compound & symmetry & system & method & surface energy σ [J m-2] \\
\hline
Gd-Hg compound GdHg3 & P63/mmc, #194 & (30-31) slab & r2SCAN & 0.74 \\
silver cadmium gallium selenide (AgCd2GaSe4) & I-42m, #121 & (102) slab & r2SCAN+rVV10 & 0.49 \\